DFT results

CuGaGeS4 in I-4, tetragonal by r2SCAN => average volume of copper atoms by Bader partitioning 13.9 Å^3, average volume of gallium atoms by Bader partitioning 12.4 Å^3, average volume of germanium atoms by Bader partitioning 13.1 Å^3, average volume of sulfur atoms by Bader partitioning 25.4 Å^3
LaAuSbS in R-3m by r²SCAN+rVV10 => average volume of lanthanum atoms by Bader partitioning 22.0 Å^3, average volume of gold atoms by Bader partitioning 28.9 Å^3, average volume of antimony atoms by Bader partitioning 26.3 Å^3, average volume of sulfur atoms by Bader partitioning 29.3 Å^3
NaLi3Pa2Se6 in C2/m, monoclinic by r2SCAN => average volume of sodium atoms by Bader partitioning 9.2 Å^3, average volume of lithium atoms by Bader partitioning 4.2 Å^3, average volume of protactinium atoms by Bader partitioning 21.4 Å^3, average volume of selenium atoms by Bader partitioning 37.6 Å^3
Pb13O10Br6 in C2/c, monoclinic by r2SCAN => average volume of lead atoms by Bader partitioning 26.6 Å^3, average volume of oxygen atoms by Bader partitioning 14.6 Å^3, average volume of bromine atoms by Bader partitioning 37.6 Å^3